{"compound": "Mn₃NNi antiperovskite", "method": "r²SCAN", "energy gain of noncollinear order over the lowest collinear state [meV per magnetic atom]": 17.9, "energy gain of noncollinear order at fixed geometry [meV per magnetic atom]": 23.2, "energy lowering from the most stable planar or collinear to a non-coplanar spin structure [meV per magnetic atom]": 0.0, "energy gain of the lowest magnetic state found (collinear or noncollinear) over the trial's own order [meV per magnetic atom]": 17.9, "angle between the nearest non-collinear spins [°]": 120, "net magnetic moment per magnetic atom with unconstrained spin directions [Bohr magnetons]": 0.00}
{"compound": "O₁₆V₁₃", "space_group": "I4̄3m", "method": "r²SCAN", "energy gain of noncollinear order over the lowest collinear state [meV per magnetic atom]": 0.0, "energy gain of noncollinear order at fixed geometry [meV per magnetic atom]": 0.0, "energy lowering from the most stable planar or collinear to a non-coplanar spin structure [meV per magnetic atom]": 0.0, "energy gain of the lowest magnetic state found (collinear or noncollinear) over the trial's own order [meV per magnetic atom]": 0.0, "net magnetic moment per magnetic atom with unconstrained spin directions [Bohr magnetons]": 0.00, "net magnetization after relaxing the spin orientations [T]": 0.00}
{"compound": "O₁₃Pb₄Ru₄", "space_group": "F4̄3m", "method": "r²SCAN", "energy gain of noncollinear order over the lowest collinear state [meV per magnetic atom]": 0.0, "energy gain of noncollinear order at fixed geometry [meV per magnetic atom]": 0.0, "energy lowering from the most stable planar or collinear to a non-coplanar spin structure [meV per magnetic atom]": 0.0, "energy gain of the lowest magnetic state found (collinear or noncollinear) over the trial's own order [meV per magnetic atom]": 0.0, "net magnetic moment per magnetic atom with unconstrained spin directions [Bohr magnetons]": 0.00, "net magnetization after relaxing the spin orientations [T]": 0.00}